At the DFT-PBEsol level, bismuth incorporated on the germanium sublattice (Bi_Ge) in cubic Ge3N4 (I-43d) (16.7% Bi) (remark: doubtful) shows a net μ_spin per cell of 0.342 μB and a largest local magnetic moment (spin contribution) of 0.050 μB.
At the DFT-PBE level, Ni3W2Si Laves phase shows a unit cell dimension a of 4.751 Å and a lattice constant c of 7.546 Å.
At the r2SCAN+rVV10 level, rhodium incorporated on the ruthenium sublattice (Rh_Ru) in marcasite-type RuP2 (Pnnm) (1 in 8) shows a substitutional energy of 0.26 eV.
At the RPBE level, rhombohedral ZnK4AsP (R3m) (remark: doubtful: it includes the strain energy of another functional's geometry) shows a mixing enthalpy with respect to R-3m K4ZnAs2 and R-3m K4ZnP2 of 0.986 meV atom⁻¹.
According to DFT-PBEsol, TaMo5 (P4/mmm) has a unit cell dimension a of 3.153 Å, a lattice constant c of 9.471 Å, a crystallographic density Dx of 11.65 g/cm3, a mean NN distance of 2.721 Å and an avg. distance from Ta to its 8 NNs of 2.761 Å.
At the DFT (LDA) level, Ga substituting for Sn in SnSi3 (Pmma) (25% Ga) shows an electronic density of states near the Fermi level (within about 0.4 eV) of 0.085 states/eV per atom.
At the DFT-PBEsol level, a two-dimensional structure of hexagonal BN (P-6m2) (3 layers) shows an IP of 5.92 eV.
According to DFT-PBEsol, orthorhombic ordered Ga0.5Al0.5As (Pmc21) has a volume per atom of 23.0 Å^3/atom.
At the rSCAN level, a neutral nickel vacancy (V_Ni) in B20 NiSi (P213) (32-atom cell) shows an electronic density of states near the Fermi level (within about 0.4 eV) of 0.346 states/eV per atom.
At the DFT-PBE level, the (001) surface of HfZrO4 (P21) (15.7 Å film) shows an electron affinity (EA) of 1.43 eV.
According to DFT-PBEsol, a (010) slab of orthorhombic ordered W0.5Mo0.5Ge0.5Si1.5 (Amm2) (9.1 Å film) has a mean NN distance of 2.532 Å, a film thickness (nucleus to nucleus) of 7.260 Å and a shortest interatomic contact of 2.494 Å.
At the PBE+D3 level, a neutral magnesium vacancy (V_Mg) in cubic MgTe (Fm-3m) (54-atom cell, Te-rich) (remark: doubtful: it includes the strain energy of another functional's geometry) shows a ΔEf of 0.94 eV.
According to DFT-PBE, Ti substituting for Zr (site 3 of 3) in HfZrN2 (P3m1) (11.1% Ti) has a unit cell dimension a of 3.216 Å, a lattice constant c of 15.79 Å, an average distance from the impurity site to the 6 nearest atoms of 2.244 Å and an atomic volume change ΔΩ/Ω0 of -1.060 %.
According to DFT-PBEsol, monoclinic Mg2Sr3BaP3Cl3 (Cm) has a calculated bandgap energy of 0.48 eV.
At the DFT-PBEsol level, the (100) surface of CoPtGeSi (Pmn21) (5.2 Å film) shows a mean NN distance of 2.303 Å, a film thickness (nucleus to nucleus) of 3.539 Å and a shortest interatomic contact of 2.230 Å.
According to DFT-r2SCAN, a (10-10) slab of trigonal W2Ta (P-3m1) (11.8 Å film) has an electronic density of states near the Fermi level (within about 0.2 eV) of 0.635 states/eV per atom.
According to DFT-PBEsol, a (311) slab of body-centered cubic Sr (8.0 Å film) has an E_surf of 0.46 J/m^2.
According to DFT (LDA), monoclinic Sc2YLaO6 (Cm) has a shortest interatomic contact of 1.971 Å.
According to r2SCAN+D3(BJ), monoclinic PtSnSe4 (P2/m) has a unit cell dimension a of 5.760 Å, a cell parameter along the b axis of 3.781 Å and a lattice constant c of 6.517 Å.
According to PBE+D3(BJ), a neutral silicon vacancy (V_Si) (next to 4 C) in trigonal GeSi3C3Sn (P3m1) (32-atom cell) has an electronic density of states near the Fermi level (within about 0.4 eV) of 0.162 states/eV per atom.
According to DFT-PBEsol, copper incorporated on the rhodium sublattice (Cu_Rh) in cubic Al4RhRu3 (Im-3m) (1 in 4) has an electronic density of states near the Fermi level (within about 0.4 eV) of 0.645 states/eV per atom.
At the DFT (LDA) level, a (100) slab of tetragonal InSc2YN4 (I4/mmm) (7.0 Å film) (remark: doubtful: it includes the strain energy of another functional's geometry) shows an E_surf of 1.28 J/m^2.
At the HSE06@PBE level, a (110) slab of antifluorite Na2Te (12.9 Å film) shows a calculated bandgap energy of 2.67 eV.
At the DFT (LDA) level, S substituting for I (6-fold site) in KYF2I2 (R3m) (1 in 8) shows a calculated maximum gap around the Fermi energy of 0.886 eV and a calculated ε(lowest unoccupied) − ε(highest occupied) of 0.000 eV.
According to DFT-PBEsol, the (010) surface of Zn2SO (Cm) (10.4 Å film) has an electron affinity (EA) of 4.22 eV.
According to SevenNet-0 (machine-learned potential), tetragonal TaGaCaSrO6 (I-4) (remark: doubtful: the cell and its end members may not have kept one structure) has a mixing enthalpy with respect to I4/m Sr2GaTaO6 and I4/m Ca2GaTaO6 of 4.749 meV atom⁻¹.
At the DFT-PBEsol level, a (110) slab of cubic CaHF (F-43m) (5.7 Å film) shows an E_surf of 0.63 J/m^2.
According to DFT-PBE, monoclinic In2Sc2YN5 (C2/m) has an elastic-constant Debye temperature TD of 566.7 K.
At the PBE0@PBE level, tetragonal PbSnBa2O6 (I4/m) (remark: doubtful: differences from other cells or methods may come from unequal k-meshes, smearings or other settings) shows a calculated direct band gap of 1.627 eV.
At the DFT-PBEsol level, cubic TiCaO3 (Pm-3m) shows a highest phonon frequency at q = 0 for the cell used in the calculation of 885.5 cm⁻¹.
At the MACE-MPA-0 (machine-learned potential) level, As substituting for Ge in SiGe (R-3m) (under -1% of biaxial strain in the (0001) plane ({111} on the underlying cubic axes), 1 in 14) shows a substitutional energy of 0.01 eV.
At the DFT-PBEsol level, a (110) slab of orthorhombic MoTiN (Imma) (4.5 Å film) shows a mean NN distance of 1.952 Å, a film thickness (nucleus to nucleus) of 2.989 Å and a shortest interatomic contact of 1.880 Å.